compound & system & method & remark & mean optical permittivity \\
\hline
tetragonal P42/nmc Hf$_{0.5}$Zr$_{0.5}$O$_{2}$ with Al substituting 6.25% of the cation sites and charge-compensating vacancies on 1.56% of the O sites & film constrained in plane to the (111) net of the polar phase, biaxially strained by +1%, own lowest-energy orientation, alloy modeled by one Hf$_{15}$Zr$_{15}$Al$_{2}$O$_{63}$ SQS & LDA & not checked against measurements; the tetragonal cell is distorted, and is tetragonal only on average & 5.23 \\
tetragonal P42/nmc ZrO$_{2}$ with Mg substituting 3.12% of the cation sites and charge-compensating vacancies on 1.56% of the O sites & film constrained in plane to the (111) net of the polar phase, biaxially strained by -1%, own lowest-energy orientation, alloy modeled by one Zr$_{31}$MgO$_{63}$ SQS & r2SCAN+rVV10 & not checked against measurements & 5.03 \\
tetragonal polymorph of ZrO$_{2}$ (P42/nmc) with silicon replacing 6.25% of the host cations & film constrained in plane to the (111) net of the polar phase, biaxially strained by -3%, own lowest-energy orientation, alloy modeled by one Zr$_{30}$Si$_{2}$O$_{64}$ SQS & r2SCAN & not checked against measurements; the tetragonal cell is distorted, and is tetragonal only on average & 4.90 \\
tetragonal P42/nmc ZrO$_{2}$ with Sb substituting 6.25% of the cation sites and charge-compensating vacancies on 1.56% of the O sites & stress-free, Zr$_{30}$Sb$_{2}$O$_{63}$ SQS supercell, one configuration & r2SCAN+rVV10 & not checked against measurements; the tetragonal cell is distorted, and is tetragonal only on average & 5.17 \\
tetragonal (P42/nmc) HfO2 with La on 12.5% of the cation sites and compensating vacancies on 3.12% of the O sites, with the dopants clustered on neighbouring sites & stress-free, Hf28La4O62 cell & LDA & not checked against measurements; the tetragonal cell is distorted, and is tetragonal only on average & 5.08 \\
tetragonal (P42/nmc) Hf0.5Zr0.5O2 with Sr on 3.12% of the cation sites and compensating vacancies on 1.56% of the O sites & clamped to the polar phase's (111) plane at +2% biaxial strain, in its own lowest orientation, one quasi-random Zr16Hf15SrO63 cell & PBEsol & not checked against measurements; the tetragonal cell is distorted, and is tetragonal only on average & 5.26 \\
tetragonal (P42/nmc) Hf0.5Zr0.5O2 with La on 6.25% of the cation sites and compensating vacancies on 1.56% of the O sites & clamped to the polar phase's (111) plane at +3% biaxial strain, in its own lowest orientation, one quasi-random Hf15Zr15La2O63 cell & r2SCAN+rVV10 & not checked against measurements; the tetragonal cell is distorted, and is tetragonal only on average & 4.84 \\
tetragonal P42/nmc ZrO$_{2}$ with Al substituting 6.25% of the cation sites and charge-compensating vacancies on 1.56% of the O sites & film constrained in plane to the (001) net of the polar phase, biaxially strained by +1%, own lowest-energy orientation, alloy modeled by one Zr$_{30}$Al$_{2}$O$_{63}$ SQS & r2SCAN+rVV10 & not checked against measurements; the tetragonal cell is distorted, and is tetragonal only on average & 4.89 \\
P21/c-phase ZrO$_{2}$ doped with niobium (12.5% of cation sites), charge-balanced by cation vacancies (3.12% of cation sites) & stress-free, Zr$_{27}$Nb$_{4}$O$_{64}$ SQS supercell, one configuration & PBEsol & not checked against measurements & 5.45 \\
orthorhombic Pca2_1 ZrO$_{2}$ with Y and Ti on 12.5% and 6.25% of the cation sites and compensating V_O on 3.12% of the O sites & stress-free, Zr$_{26}$Y$_{4}$Ti$_{2}$O$_{62}$ SQS supercell, one configuration & HSE06 & not checked against measurements; the polar phase is strongly distorted & 4.59 \\
La,Ge-codoped t-Hf$_{0.5}$Zr$_{0.5}$O$_{2}$ (P42/nmc) with 6.25% La and 3.12% Ge on the cation sublattice and 1.56% of O sites vacant for charge compensation & stress-free, Zr$_{15}$Hf$_{14}$La$_{2}$GeO$_{63}$ SQS supercell, one configuration & LDA & not checked against measurements & 5.32 \\
polar orthorhombic (Pca21) HfO$_{2}$ with Sc on 18.8% of the cation sites and compensating vacancies on 4.69% of the O sites & stress-free, Hf$_{26}$Sc$_{6}$O$_{61}$ SQS supercell, one configuration & r2SCAN+rVV10 & not checked against measurements; the polar phase is strongly distorted; a more distorted form of the stress-free polar phase is lower & 4.64 \\
polar orthorhombic (Pca21) ZrO$_{2}$ with Mn on 3.12% of the cation sites and compensating vacancies on 1.56% of the O sites & stress-free, Zr$_{31}$MnO$_{63}$ SQS supercell, one configuration & PBEsol & not checked against measurements & 5.53 \\
tetragonal polymorph of HfO$_{2}$ (P42/nmc) with zirconium replacing 25% of the host cations & stress-free, Hf$_{24}$Zr$_{8}$O$_{64}$ SQS supercell, one configuration & PBEsol & not checked against measurements & 5.28 \\
Ga,Sc-codoped t-Hf$_{0.5}$Zr$_{0.5}$O$_{2}$ (P42/nmc) with 6.25% Ga and 6.25% Sc on the cation sublattice and 3.12% of O sites vacant for charge compensation & stress-free, Hf$_{14}$Zr$_{14}$Ga$_{2}$Sc$_{2}$O$_{62}$ SQS supercell, one configuration & r2SCAN & not checked against measurements & 4.83 \\
polar orthorhombic (Pca21) Hf$_{0.5}$Zr$_{0.5}$O$_{2}$ with Y on 12.5% of the cation sites and Nb on 12.5% of the cation sites & stress-free, Hf$_{12}$Zr$_{12}$Y$_{4}$Nb$_{4}$O$_{64}$ SQS supercell, one configuration & r2SCAN & not checked against measurements & 4.97 \\
monoclinic (P21/c) Hf0.5Zr0.5O2 with Sc on 3.12% of the cation sites and Ta on 3.12% of the cation sites & stress-free, one quasi-random Hf15Zr15ScTaO64 cell & r2SCAN & not checked against measurements & 4.72 \\
monoclinic (P21/c) ZrO$_{2}$ with Y on 12.5% and Ge on 6.25% of cation sites and compensating vacancies on 3.12% of O sites & stress-free, Zr$_{26}$Y$_{4}$Ge$_{2}$O$_{62}$ SQS supercell, one configuration & PBEsol & not checked against measurements & 5.04 \\
monoclinic (P21/c) Hf$_{0.5}$Zr$_{0.5}$O$_{2}$ with Gd on 12.5% and Ce on 6.25% of cation sites and compensating vacancies on 3.12% of O sites & stress-free, Hf$_{13}$Zr$_{13}$Gd$_{4}$Ce$_{2}$O$_{62}$ SQS supercell, one configuration & HSE06 & not checked against measurements & 4.34 \\
m-phase ZrO$_{2}$ (P21/c) containing gadolinium at 6.25% and tantalum at 6.25% of all cations & stress-free, Zr$_{28}$Gd$_{2}$Ta$_{2}$O$_{64}$ SQS supercell, one configuration & r2SCAN+rVV10 & not checked against measurements & 4.90 \\
tetragonal polymorph of HfO$_{2}$ (P42/nmc) with cerium replacing 12.5% of the host cations & film constrained in plane to the (001) net of the polar phase, biaxially strained by +2%, own lowest-energy orientation, alloy modeled by one Hf$_{28}$Ce$_{4}$O$_{64}$ SQS & r2SCAN+rVV10 & not checked against measurements; the tetragonal cell is distorted, and is tetragonal only on average & 4.80 \\
tetragonal (P42/nmc) Hf0.5Zr0.5O2 with Sn on 37.5% of the cation sites & stress-free, one quasi-random Sn12Hf10Zr10O64 cell & r2SCAN & not checked against measurements; the tetragonal cell is distorted, and is tetragonal only on average; the cell is held, and may deform if free & 4.63 \\
tetragonal P42/nmc HfO$_{2}$ with Y substituting 6.25% of the cation sites and charge-compensating vacancies on 1.56% of the O sites & film constrained in plane to the (001) net of the polar phase, biaxially strained by +3%, own lowest-energy orientation, alloy modeled by one Hf$_{30}$Y$_{2}$O$_{63}$ SQS & r2SCAN+rVV10 & not checked against measurements; the tetragonal cell is distorted, and is tetragonal only on average & 4.51 \\
tetragonal (P42/nmc) ZrO2 with La on 3.12% of the cation sites, Y on 3.12% of the cation sites and compensating vacancies on 1.56% of the O sites & stress-free, one quasi-random Zr30LaYO63 cell & LDA & not checked against measurements & 5.52 \\
monoclinic (P21/c) HfO$_{2}$ with Y on 6.25% and Si on 3.12% of cation sites and compensating vacancies on 1.56% of O sites & stress-free, Hf$_{29}$Y$_{2}$SiO$_{63}$ SQS supercell, one configuration & LDA & not checked against measurements & 4.85 \\
polar orthorhombic (Pca21) ZrO2 with La on 3.12% of the cation sites and Nb on 3.12% of the cation sites & stress-free, one quasi-random Zr30LaNbO64 cell & HSE06 & not checked against measurements & 4.71 \\
tetragonal P42/nmc Hf$_{0.5}$Zr$_{0.5}$O$_{2}$ with Sr substituting 6.25% of the cation sites and charge-compensating vacancies on 3.12% of the O sites & film constrained in plane to the (001) net of the polar phase, biaxially strained by 0%, own lowest-energy orientation, alloy modeled by one Hf$_{15}$Zr$_{15}$Sr$_{2}$O$_{62}$ SQS & r2SCAN+rVV10 & not checked against measurements; the tetragonal cell is distorted, and is tetragonal only on average & 4.78 \\
tetragonal P42/nmc ZrO$_{2}$ with Gd substituting 18.8% of the cation sites and charge-compensating vacancies on 4.69% of the O sites & stress-free, Zr$_{26}$Gd$_{6}$O$_{61}$ SQS supercell, one configuration & HSE06 & not checked against measurements; the tetragonal cell is distorted, and is tetragonal only on average; nearer to cubic than to tetragonal & 4.54 \\
tetragonal polymorph of Hf$_{0.5}$Zr$_{0.5}$O$_{2}$ (P42/nmc) with tin replacing 6.25% of the host cations & film constrained in plane to the (001) net of the polar phase, biaxially strained by 0%, own lowest-energy orientation, alloy modeled by one Hf$_{15}$Zr$_{15}$Sn$_{2}$O$_{64}$ SQS & PBEsol & not checked against measurements & 5.32 \\
polar orthorhombic (Pca21) ZrO2 with La on 12.5% of the cation sites and Nb on 12.5% of the cation sites & stress-free, one quasi-random Zr24La4Nb4O64 cell & r2SCAN+rVV10 & not checked against measurements; the polar phase is strongly distorted; the cell is held, and may deform if free & 5.08 \\
tetragonal polymorph of Hf$_{0.5}$Zr$_{0.5}$O$_{2}$ (P42/nmc) with silicon replacing 18.8% of the host cations & stress-free, Hf$_{13}$Zr$_{13}$Si$_{6}$O$_{64}$ SQS supercell, one configuration & PBEsol & not checked against measurements; the tetragonal cell is distorted, and is tetragonal only on average; the cell is held, and may deform if free & 4.99 \\
monoclinic (P21/c) ZrO$_{2}$ with Al on 3.12% and Sc on 3.12% of cation sites and compensating vacancies on 1.56% of O sites & stress-free, Zr$_{30}$AlScO$_{63}$ SQS supercell, one configuration & r2SCAN+rVV10 & not checked against measurements & 4.82 \\